Compound, Space group, System, Method, Relative change in volume ΔV/V0 [%]
HgCd2Br3I3, I-4m2, at a pressure of 1 GPa, PBE+D3(BJ), -4.684